DFT results

compound	symmetry	theory	absorption of a small sphere in water (400 to 700 nm) [μm²/μm³]	absorption of a small sphere in water (700 to 1350 nm) [μm²/μm³]
tetragonal Tb2BiO2	I4/mmm	r²SCAN	27	3.3
cubic V6IrSi	Pm-3	r²SCAN	10	2.6
orthorhombic Sr2Al3	Fdd2	r²SCAN	20	4.8
Sr2ZnSbO6	R-3	r²SCAN	4.4	24
rhombohedral AuSnGeAs	R3m	r2SCAN+rVV10	16	8.7
rhombohedral CaNi2Ga	R-3m	r²SCAN	22	6.7
Tb2Ni2Al	Immm	r²SCAN	18	5.2
rhombohedral Y8SiBi3Te4	R-3m	r2SCAN+rVV10	12	10
tetragonal ZrTiCoPd	P4mm	r²SCAN	14	5.1
Ti3IrAl2N	Fd-3m	r²SCAN	18	5.5
tetragonal LaY4Cu5	P4/mmm	r²SCAN	27	6.8
Zr3Cu6Ga5	Immm	r²SCAN	16	5.6
tetragonal Mg8Pt	I4/mmm	r²SCAN	9.2	2.7
tetragonal Rh4AuGa3	P4/mmm	r²SCAN	15	5.7
monoclinic ZnInGa2	P2_1/m	r²SCAN	4.0	1.3
orthorhombic BaCa2Pt	Cmcm	r²SCAN	40	7.8
orthorhombic HoRuB2	Pnma	r²SCAN	13	4.5
trigonal Co2Si3	P-3m1	r²SCAN	11	5.0
Nd2CuO4-type La2PdO4	-	r²SCAN	3.4	4.1
orthorhombic AgZnAl	Imm2	r²SCAN	9.7	2.2
tetragonal Zr2PdPtCu2In2	P-4m2	r²SCAN	14	4.7
Co2Ge	P4/nmm	r²SCAN	18	4.7
tetragonal Y2CoPd	P4/mmm	r²SCAN	20	8.0
orthorhombic BaLaCu10	Pmmm	r²SCAN	25	4.4